Simulation summary

Zr2VPdN (space group P4/mmm) by r2SCAN (remark: metallic, and in good metals electrons carry most of the heat) -> Pugh's ratio B/G 1.93, longitudinal elastic wave velocity (v_l) 6.29 km s⁻¹, S-wave velocity V_S 3.48 km s⁻¹, average elastic wave velocity v_m 3.88 km s⁻¹, Debye temperature (Θ_D) 461 K, minimal lattice thermal conductivity (k_min) 1.2 W/mK
La6SbAs3S2 (space group C2/m, monoclinic) by r2SCAN+rVV10 (remark: metallic, and in good metals electrons carry most of the heat) -> Pugh's ratio B/G 1.71, longitudinal elastic wave velocity (v_l) 4.65 km s⁻¹, S-wave velocity V_S 2.67 km s⁻¹, average elastic wave velocity v_m 2.96 km s⁻¹, Debye temperature (Θ_D) 287 K, minimal lattice thermal conductivity (k_min) 0.59 W/mK
indium antimonate (space group P21/c, monoclinic) by r2SCAN -> Pugh's ratio B/G 2.29, longitudinal elastic wave velocity (v_l) 6.37 km s⁻¹, S-wave velocity V_S 3.35 km s⁻¹, average elastic wave velocity v_m 3.74 km s⁻¹, Debye temperature (Θ_D) 487 K, minimal lattice thermal conductivity (k_min) 1.4 W/mK
ZrTiMn11 (space group Cm, monoclinic) by r2SCAN (remark: metallic, and in good metals electrons carry most of the heat) -> Pugh's ratio B/G 1.19, longitudinal elastic wave velocity (v_l) 4.96 km s⁻¹, S-wave velocity V_S 3.12 km s⁻¹, average elastic wave velocity v_m 3.44 km s⁻¹, Debye temperature (Θ_D) 413 K, minimal lattice thermal conductivity (k_min) 1.0 W/mK
ordered Cu3Ge0.25Si0.75 (space group P4/mmm, tetragonal) by r2SCAN (remark: metallic, and in good metals electrons carry most of the heat) -> Pugh's ratio B/G 2.56, longitudinal elastic wave velocity (v_l) 5.45 km s⁻¹, S-wave velocity V_S 2.76 km s⁻¹, average elastic wave velocity v_m 3.10 km s⁻¹, Debye temperature (Θ_D) 405 K, minimal lattice thermal conductivity (k_min) 1.2 W/mK
Zn3Cr3O8 (space group R-3m, rhombohedral) by r2SCAN+U -> Pugh's ratio B/G 2.67, longitudinal elastic wave velocity (v_l) 7.24 km s⁻¹, S-wave velocity V_S 3.62 km s⁻¹, average elastic wave velocity v_m 4.06 km s⁻¹, Debye temperature (Θ_D) 554 K, minimal lattice thermal conductivity (k_min) 1.7 W/mK
ScMn6Sn4Ge2 (space group P6/mmm, hexagonal) by r2SCAN (remark: metallic, and in good metals electrons carry most of the heat) -> Pugh's ratio B/G 1.26, longitudinal elastic wave velocity (v_l) 4.50 km s⁻¹, S-wave velocity V_S 2.79 km s⁻¹, average elastic wave velocity v_m 3.08 km s⁻¹, Debye temperature (Θ_D) 354 K, minimal lattice thermal conductivity (k_min) 0.84 W/mK
MoRh6Zn5 (space group Cmmm, orthorhombic) by r2SCAN (remark: metallic, and in good metals electrons carry most of the heat) -> Pugh's ratio B/G 2.65, longitudinal elastic wave velocity (v_l) 5.43 km s⁻¹, S-wave velocity V_S 2.72 km s⁻¹, average elastic wave velocity v_m 3.05 km s⁻¹, Debye temperature (Θ_D) 381 K, minimal lattice thermal conductivity (k_min) 1.1 W/mK
AuAlS2 (space group P63/mmc, hexagonal) by r2SCAN -> Pugh's ratio B/G 2.61, longitudinal elastic wave velocity (v_l) 4.64 km s⁻¹, S-wave velocity V_S 2.34 km s⁻¹, average elastic wave velocity v_m 2.62 km s⁻¹, Debye temperature (Θ_D) 291 K, minimal lattice thermal conductivity (k_min) 0.72 W/mK
Ti4NbC3N2 (space group R-3m) by r2SCAN (remark: metallic, and in good metals electrons carry most of the heat) -> Pugh's ratio B/G 1.37, longitudinal elastic wave velocity (v_l) 9.90 km s⁻¹, S-wave velocity V_S 6.02 km s⁻¹, average elastic wave velocity v_m 6.65 km s⁻¹, Debye temperature (Θ_D) 915 K, minimal lattice thermal conductivity (k_min) 2.6 W/mK
Ta3Mn2Rh (space group P4/mmm, tetragonal) by r2SCAN (remark: metallic, and in good metals electrons carry most of the heat) -> Pugh's ratio B/G 2.71, longitudinal elastic wave velocity (v_l) 5.13 km s⁻¹, S-wave velocity V_S 2.55 km s⁻¹, average elastic wave velocity v_m 2.86 km s⁻¹, Debye temperature (Θ_D) 348 K, minimal lattice thermal conductivity (k_min) 0.95 W/mK
SrCo2O4 (space group P21/m) by r2SCAN+U -> Pugh's ratio B/G 1.93, longitudinal elastic wave velocity (v_l) 7.03 km s⁻¹, S-wave velocity V_S 3.89 km s⁻¹, average elastic wave velocity v_m 4.33 km s⁻¹, Debye temperature (Θ_D) 579 K, minimal lattice thermal conductivity (k_min) 1.7 W/mK
Mn2(PO4)F (space group C2/c) by r2SCAN+U -> Pugh's ratio B/G 2.54, longitudinal elastic wave velocity (v_l) 6.63 km s⁻¹, S-wave velocity V_S 3.37 km s⁻¹, average elastic wave velocity v_m 3.77 km s⁻¹, Debye temperature (Θ_D) 491 K, minimal lattice thermal conductivity (k_min) 1.4 W/mK
ordered Ba0.5Sr0.5ZnSn (space group P-3m1, trigonal) by r2SCAN (remark: metallic, and in good metals electrons carry most of the heat) -> Pugh's ratio B/G 1.32, longitudinal elastic wave velocity (v_l) 3.89 km s⁻¹, S-wave velocity V_S 2.39 km s⁻¹, average elastic wave velocity v_m 2.64 km s⁻¹, Debye temperature (Θ_D) 253 K, minimal lattice thermal conductivity (k_min) 0.50 W/mK
C22H24CuN4O4 (space group P-1) by r2SCAN+rVV10 -> Pugh's ratio B/G 2.22, longitudinal elastic wave velocity (v_l) 3.66 km s⁻¹, S-wave velocity V_S 1.94 km s⁻¹, average elastic wave velocity v_m 2.17 km s⁻¹, Debye temperature (Θ_D) 310 K, minimal lattice thermal conductivity (k_min) 0.97 W/mK
Sr6YGa(BO3)6 (space group R-3) by r2SCAN -> Pugh's ratio B/G 1.88, longitudinal elastic wave velocity (v_l) 5.95 km s⁻¹, S-wave velocity V_S 3.32 km s⁻¹, average elastic wave velocity v_m 3.70 km s⁻¹, Debye temperature (Θ_D) 477 K, minimal lattice thermal conductivity (k_min) 1.3 W/mK